Crystal	Case	Method	Remark	Result
the gas-phase reaction Zn(CH2tBu)Cl → ZnCl + CH2tBu	-	PBE0-D3(BJ)	-	R(Zn-C_LG) in the reactant, LG = leaving group 1.926 Å; total Wiberg-Mayer bond index to the leaving ligand 0.65; relaxed force constant (1/compliance constant) of the scissile bond 227 N/m; sum of Bader atomic charges over the leaving ligand in the reactant -0.30 e; electronic dissociation energy to frozen fragments 332 kJ mol⁻¹
gas-phase reaction As(OSiMe3)3 → As(OSiMe3)2 + OSiMe3	-	a collision-limit estimate on CCSD(T)//PBE0-D3(BJ)	not checked against measurements	log10 of the upper limit to the high-pressure-limit rate constant (s⁻¹) at 200 °C -23.8; log10 of the upper limit to the high-pressure-limit rate constant (s⁻¹) at 300 °C -16.0; log10 of the upper limit to the high-pressure-limit rate constant (s⁻¹) at 400 °C -10.5
gaseous ReF	name: rhenium monofluoride	PBE0-D3(BJ)//ωB97X-D3(BJ)	not checked against measurements	first VDE of the corresponding monoanion 1.54 eV
LiF(100)	reaction Li* + F* + CH3CN(g) → Li vacancy + LiF(CH3CN)(g) at a top Li atom (originally bonded to 5 F), 1.18 nm² surface cell	r2SCAN+rVV10	not checked against measurements	overall reaction energy per removed atom 3.35 eV
As substituting for Si at the coincidence interface of C54 TiSi2(001) with Ti-terminated TiN(111)	a single solute atom per 1.38 nm², 7:19 in-plane cell ratio, misoriented by 4.2°, TiN strained -3.1%/-3.6%, shortest axis taken as a and longest as c	r2SCAN	not checked against measurements; an idealized interface, with no sites tried inside the TiN; may not be fully relaxed; the host has moments that may be an artifact; the interface was relaxed in a higher electronic state	E_seg,min (from a substitutional site in bulk TiSi2, negative if bound) -0.41 eV
gas-phase reaction GaMe(NMe2)2 → GaMe(NMe2) + NMe2	-	PBE0-D3(BJ)	not checked against measurements	BDE_298 297.1 kJ mol⁻¹; reaction entropy change at 298 K, 1 bar 184 J/(mol K)
amorphous Si2N2O surface terminated with 1.7 NH2, 3.4 OH and 3.4 NH groups per nm²	butanethiol adsorbed, 1.18 nm² supercell	HSE06-D3(BJ)//r2SCAN+rVV10	not checked against measurements; one patch of a glass that a learned potential made; the slab has a lower form	molecular E_ads, negative for exothermic adsorption -0.80 eV
alpha-Ge	substitutional Y (Y_Ge), defect charge +1, Y relaxes away from the ideal site	r2SCAN	-	d(Y–Ge) for the nearest Ge atom among the neighbours of Y and of its original site 2.69 Å; Y–Ge distance for the 2nd nearest Ge atom among the neighbors of Y and of its initial site 2.76 Å; Y···Ge contact distance for the 3rd to 4th closest of the Ge atoms adjacent to Y or to its site before relaxation 2.85 Å